Sn in solid solution in Ni3Si (space group Pm-3m) (Δμ_i ≤ 0 and vacancy E_f ≥ 0 as the only bounds on the rich limits, no limits from other compounds) was studied in optB86b-vdW on r2SCAN geometries (remark: not checked against measurements; a lower, disordered structure isn't counted; this route is in doubt), where its Q_int (equilibrium, Ni-rich, from the most stable site) equals 6.79 eV and its Q_int (equilibrium, Si-rich, from the most stable site) equals 5.22 eV. Within RPBE on r2SCAN geometries, Re in solid solution in RhSi (space group Pnma) (Δμ_i ≤ 0 and vacancy E_f ≥ 0 as the only bounds on the rich limits, no limits from other compounds) (remark: not checked against measurements) is found to have a Q_int (equilibrium, Rh-rich, from the most stable site) of 3.53 eV and a Q_int (equilibrium, Si-rich, from the most stable site) of 5.11 eV. Na in solid solution in IrSi (space group Pnma) (Δμ_i ≤ 0 and vacancy E_f ≥ 0 as the only bounds on the rich limits, no limits from other compounds) was studied in PBEsol on r2SCAN geometries (remark: not checked against measurements), where its Q_int (equilibrium, Ir-rich, from the most stable site) equals 2.77 eV and its Q_int (equilibrium, Si-rich, from the most stable site) equals 4.17 eV. Within optB86b-vdW on r2SCAN geometries, Mn in solid solution in TiB2 (space group P6/mmm) (Δμ_i ≤ 0 and vacancy E_f ≥ 0 as the only bounds on the rich limits, no limits from other compounds) (remark: not checked against measurements; may not be converged with the cell's size; this route is in doubt) is found to have a Q_int (equilibrium, Ti-rich, from the most stable site) of 5.34 eV and a Q_int (equilibrium, B-rich, from the most stable site) of 8.63 eV.